Computed values

| formula | symmetry | system | functional | remark | result |
|---|---|---|---|---|---|
| amorphous ternary oxide containing indium and gallium in a mole ratio of 1 to 5 | - | In atom (neighbours O at 2.05, 2.14, 2.14, 2.15, 2.44 and 2.54 Å; nearest metal Ga at 2.94 Å; 4.66 Å from the defect) at an O vacancy (charge +1; the missing O was bonded to 3 Ga; nearest metals Ga at 1.8 Å, Ga at 2.2 Å, Ga at 2.2 Å, Ga at 2.7 Å and Ga at 3.4 Å) | LAK on r2SCAN geometries | not checked against measurements; a learned potential made the glass; the isotropic part lacks core polarization; this form is never the stable one in HSE06 | ¹¹⁵In hyperfine tensor average (A$_{xx}$ + A$_{yy}$ + A$_{zz}$)/3 115 MHz; smallest-magnitude principal value of the ¹¹⁵In hyperfine tensor 110 MHz; ¹¹⁵In HFCC (intermediate-magnitude principal component) 111 MHz; largest-magnitude principal value of the ¹¹⁵In hyperfine tensor 124 MHz |
| gaseous TaHCl | - | name: chlorohydridotantalum | ωB97M-V//ωB97X-D3(BJ) | the doublet is spin-contaminated, so the true gap may differ much; a ground state's spin is unsure | ΔE$_{elec}$ (doublet − quartet) 0.08 eV |
| gas-phase reaction PbBr → Pb + Br | - | - | ωB97M(2)//PBE0-D3(BJ) | spin-orbit coupling is treated only roughly | ΔH$_{diss}$(298 K) of the bond 260.3 kJ/mol |
| the gas-phase dissociative ionization e⁻ + SiMe2Et → SiMeEt + CH3⁺ + 2 e⁻ | - | - | ωB97M-V//ωB97X-D3(BJ) | not checked against measurements | 0 K thermochemical limit for the reaction 12.30 eV |
| initially clean Pt(111) after adsorption of 15.0 Br atoms per nm² | - | periodic surface cell, 0.80 nm² in area | r2SCAN+rVV10 | a rebuilt layer, which a real surface needn't reach; from a provisional projection; r2SCAN+rVV10's magnetism here may be an artefact | average back-bond ICOHP to Pt before surface modification (bonds that stay intact, surface Pt that receives 1 added Br) -1.07 eV; mean ICOHP per intact Pt–Pt back bond in the modified surface, surface Pt carrying 1 added Br -1.10 eV |
| bare RuAl(110) | - | intact adsorbed SiMe3(NHSiMe3), coverage 1.00 per nm² | r2SCAN on r2SCAN+rVV10 geometries | at best metastable, as a reacted form is lower | surface work function in the presence of the adsorbate 3.89 eV |
| bcc Mo(110) / bcc W(110) junction | - | listed bottom to top, strain ≤ 0.3%, close-packed rows parallel | r2SCAN | an idealized interface | interlayer spacing at the Mo (bottom)/W (top) interface 2.23 Å; shortest Mo-W nearest-neighbor distance across the W-on-Mo interface 2.73 Å |
| wurtzite GaN | - | complex of oxygen at the nitrogen position and a nitrogen-site vacancy, minimum-energy geometry along the jump path | PBEsol | the pair may not be bound; a rival form or path lies close; not checked against measurements | trace of the relaxation volume tensor for q = +2, E$_{F}$ at the VBM 0.3 Å³; ΔV$_{rel}$ (q = +2, E$_{F}$ = E$_{C}$) 11.5 Å³ |
| pristine Mo(110) | - | F atom (in F3W; bonded to W, and to Mo of the surface; one of 2 alike) of the adsorbed product of the step WF4* → WF3* + F* (earlier: WF6 dissociates at its bond to F, then the fragment gives F to the face), θ = 0.89 nm⁻² | RPBE ΔSCF on r2SCAN+rVV10 geometries | not checked against measurements; the product may have lower forms | F 1s XPS chemical shift referenced to F bonded to W in the free WF$_{6}$ molecule after addition of the adsorbate-free surface's work function -4.20 eV |
| TiSi$_{2}$ | Fddd, no. 70 | randomly distributed H interstitials, N$_{defects}$/N$_{sites}$ = 6.2/100, static ions, directional average | r2SCAN + Kubo-Greenwood on PBEsol geometries | not checked against measurements; the extrapolation to zero broadening is over 20% unsure | residual (zero-temperature) resistivity 8.2 μΩ-cm; ratio of residual resistivity ρ$_{0}$ to defect content 1.3 μΩ cm per % of sites |
| wurtzite AlN with Y on 8.33% of the cation sites | - | (0001) film at -1% biaxial strain, one quasi-random Al44Y4N48 cell, single domain | PBEsol | not checked against measurements | elastic constant C$_{11}$ 346 GPa; elastic constant C$_{12}$ 149 GPa; elastic constant C$_{13}$ 118 GPa; elastic constant C$_{33}$ 324 GPa; elastic constant C$_{44}$ 95 GPa |
| gas-phase reaction TiCp2(NMe2)2 → TiCp2H(NMe2) + MeN=CH2 | - | - | transition-state theory on r2SCAN-D4//PBE0-D3(BJ) | not checked against measurements | log10 of the high-pressure-limit unimolecular rate constant k∞ in s⁻¹ at 200 °C -8.2; log10 of the high-pressure-limit unimolecular rate constant k∞ in s⁻¹ at 300 °C -4.6; log10 of the high-pressure-limit unimolecular rate constant k∞ in s⁻¹ at 400 °C -2.0 |
| tetragonal Pt$_{2}$Si | - | cell and coordinates from the r²SCAN meta-GGA | HSE06 + Boltzmann transport with a constant relaxation time | the same calculation in r2SCAN missed its lab check on Hall coefficients for a constant mean free path; the mean Hall coefficient's sign depends on the scattering that is assumed; so anisotropic that a polycrystal's value can lie far from the mean | normal Hall coefficient at 295 K (low field along a, negative for n-type conduction) -0.692 ×10⁻¹⁰ m³/C; weak-field ordinary Hall constant at 295 K for a c-axis field (positive if hole-like) 0.705 ×10⁻¹⁰ m³/C; low-field ordinary Hall constant at 295 K, averaged over field directions (positive if hole-like) -0.227 ×10⁻¹⁰ m³/C |
| the aqueous cleavage of the Zn-O bond of Zn(OH)(H2O)2-OZn(OH)(H2O)2 (a cluster model of an oxide of In, Ga, Zn or Sn, such as IGZO or ITO) by HO2⁻ (keeping its O-O bond) | - | 3 further explicit waters, etchant at 1 mol/L, a path on which the metal first binds the new group | PBE0-D3(BJ)/SMD//B3LYP-D4 | this method missed its lab check; the metal has fewer neighbors than in many solids, so may react far more easily than its film; the metal may hold too few waters; ωB97M-V's barriers on metals are below measured ones; forms with a further bridge, which can be much lower, were left out | overall free-energy barrier ΔG‡ (25 °C, largest climb from the reactants or any earlier minimum) 26.6 kJ/mol; log10(k$_{Eyring}$/s⁻¹) per bond at 25 °C with 1 mol/L etchant 8.1 |
| reaction Rh(CH2CHCH2)(CO)2(g) → Rh(s) + 3/2 C2H2(g) + 2 CO(g) + H2(g) | - | - | r2SCAN+rVV10//rev-vdW-DF2 | this method missed its lab check, putting depositions too far uphill | reaction energy (electronic) 4.89 eV; reaction Gibbs energy at 200 °C with all gaseous species at partial pressures of 1 bar 2.19 eV; reaction Gibbs energy at 300 °C with all gaseous species at partial pressures of 1 bar 1.71 eV; reaction Gibbs energy at 400 °C with all gaseous species at partial pressures of 1 bar 1.23 eV |
| monoclinic HfO2 | P21/c | interstitial H, charge +1 | r2SCAN | - | net Bader charge of one oxygen atom located 1.0 Å from the centre of the defect -1.34 e; net Bader charge of one oxygen atom located 1.9 Å from the centre of the defect -1.31 e; net Bader charge of one oxygen atom located 2.3 Å from the centre of the defect -1.36 e; net Bader charge of one hafnium atom located 2.3 Å from the centre of the defect 2.64 e; net Bader charge of one oxygen atom located 2.5 Å from the centre of the defect -1.36 e; net Bader charge of one hafnium atom located 2.6 Å from the centre of the defect 2.65 e |
| gaseous WO2Me2 | - | - | PBE0-D3(BJ) | - | W-O bond length (central atom to ligand) 1.695 Å; W-C bond length (central atom to ligand) 2.099 Å; IAO atomic charge at the W center 1.76 e; QTAIM charge on the central W 2.59 e |
| dissociative electron attachment to gas-phase CHFCl yielding CFCl⁻ + H | - | - | r2SCAN-D4//ωB97X-D3(BJ) | not checked against measurements | 0 K thermochemical limit for the reaction 2.15 eV |
| gas-phase reaction Cu(nacnac)(N2) → Cu(nacnac) + N2 | - | nacnac: N,N'-dimethyl-2,4-pentanediiminato | r2SCAN-D4//PBE0-D3(BJ) | this method missed its lab check | ΔH$_{diss}$(298 K) of the bond 93.1 kJ/mol |
| LaRh$_{3}$Si$_{2}$ | Imma, no. 74 | r2SCAN-relaxed structure, c < a < b | PBEsol | - | ballistic-limit conductance per cross-sectional area, current crossing the (111) plane 0.195 ×10¹⁵ S/m² |
| wurtzite GaN(0001) sandwiched between short-circuited Zr-terminated ZrB$_{2}$(0001) electrodes | - | thickness = 8 cation planes, misfit strain applied to the AlB$_{2}$-type ZrB$_{2}$ electrodes, abrupt interfaces and a single domain assumed | PBEsol with a finer k-mesh on r2SCAN+rVV10 geometries | the same calculation in HSE06 missed its lab check; carriers spilled into the film in r2SCAN+rVV10, so barriers and fields reflect a pinned band edge, not the interface; in GaN, electron barriers came out too high and hole barriers too low | conduction-band offset from the electrode Fermi level (P away from the interface) -1.06 eV; n-type Schottky barrier with polarisation pointing towards the interface 0.39 eV; hole SBH at the interface on the tail side of the polarization vector 2.93 eV; p-type Schottky barrier with polarisation pointing towards the interface 1.49 eV |
| reaction CHF$_{2}$Cl(g) + e⁻ → CHF$_{2}$(g) + Cl⁻(g) | - | - | ωB97M-V//ωB97X-D3(BJ) | not checked against measurements | 0 K thermochemical limit for the reaction 0.12 eV |
| dissociative electron ionisation of an isolated TiF(OH)$_{2}$ molecule into TiF(OH)⁺, neutral OH and 2 outgoing electrons | - | - | B2GP-PLYP-D3(BJ)//ωB97X-D3(BJ) | not checked against measurements | 0 K thermochemical limit for the reaction 12.44 eV |
| the gas-phase dissociative electron attachment e⁻ + MoBr(CO)3 → MoBr(CO)2⁻ + CO | - | - | r2SCAN-D4//ωB97X-D3(BJ) | not checked against measurements | 0 K thermochemical limit for the reaction -0.43 eV |
| wurtzite AlN with Be on 8.33% of the cation sites and Sn on 8.33% of the cation sites | - | stress-free, one quasi-random Al40Be4Sn4N48 cell | r2SCAN+rVV10 | - | average QTAIM atomic charge of Al 2.50 e; average QTAIM atomic charge of Be 1.73 e; average QTAIM atomic charge of Sn 2.04 e; average QTAIM atomic charge of N -2.40 e |
| amorphous Ga$_{2}$O$_{3}$ | - | hydroxyl's H at interstitial H (charge 0; with one electron trapped on metals) | r2SCAN | not checked against measurements; a learned potential made the glass; such forms are almost never the stable ones; some sites may ionize in a larger cell | ¹H hyperfine Fermi contact term (4-site average) -9 MHz; minimum isotropic ¹H hyperfine coupling constant over 4 sites -19 MHz; max. a$_{iso}$(¹H) over 4 sites -1 MHz; 1σ width of the distribution of ¹H isotropic hyperfine couplings over 4 sites 8.00 MHz |
| bare Ru(0001) surface | - | reaction MoCl5 → MoCl4* + Cl* at a full inhibitor layer of butanal (bound by butanal → C4H7O* + ½ H2; 3.8 per nm²), less one molecule per cell,, 1.57 nm² periodic slab, gas held at 10 Pa | transition-state theory on rev-vdW-DF2//r2SCAN+rVV10 | not checked against measurements; from a constrained structure, not a true saddle; the inhibitors move aside, over an unknown barrier; with estimated vibrations | Arrhenius activation energy at 400 °C, relative to the adsorbed state 0.24 eV; log k (base 10, k in s⁻¹) for the surface reaction from the adsorbed state at 400 °C 11.4; log k$_{b}$ (base 10, backward reaction, s⁻¹) at 400 °C 11.7; log10 of forward reaction events per site per second at 400 °C, disregarding the reverse reaction 4.1 |
| monoclinic ZrO$_{2}$ | P2$_{1}$/c, no. 14 | complex of carbon at the oxygen position and an oxygen-site vacancy, charge -1, spin 1/2, on the O site with 4 Zr at a mean 2.21 Å and the O site with 3 Zr at a mean 2.09 Å, about C1 symmetry, nucleus: Zr with 6 O at 2.04 to 2.28 Å, with the most spin | DD-PBE0 on HSE06 geometries | - | Voronoi spin population of the atom 0.331 electrons |
| α-quartz SiO$_{2}$ | - | complex of arsenic at the silicon position and fluorine at the oxygen position, charge -1, spin 1/2, about C1 symmetry, nucleus: O with 1 Si at 1.58 Å and 1 As at 2.04 Å, 2.04 Å from the atom with the most spin | PBEsol on HSE06 geometries | this charge is never the stable one; the sign means little, as η is near 1 | e²qQ/h for ¹⁷O 2.68 MHz |
| the reaction H2O* → OH* + H* on Cu(111) | - | - | r2SCAN+rVV10//rev-vdW-DF2 | not checked against measurements | reaction energy for separately adsorbed reactants and products -0.28 eV |
| planar-constrained hexagonal h-Al$_{0.75}$Sc$_{0.25}$N with 16.7% of the cations replaced by Y | - | epitaxially strained to the (0001) plane of the wurtzite phase at +3% biaxial strain, single Al$_{28}$Sc$_{12}$Y$_{8}$N$_{48}$ SQS | r2SCAN+rVV10 | - | ECN(Al) 3.9; average bond distance of Al to its bonded neighbors 1.947 Å; ECN(Y) 4.7; average bond distance of Y to its bonded neighbors 2.224 Å; ECN(Sc) 4.6; average bond distance of Sc to its bonded neighbors 2.109 Å |
| gas-phase dissociative ionization e⁻ + BMeEt → BMe + C2H5⁺ + 2 e⁻ | - | - | r2SCAN-D4//ωB97X-D3(BJ) | not checked against measurements | 0 K thermochemical limit for the reaction 11.53 eV |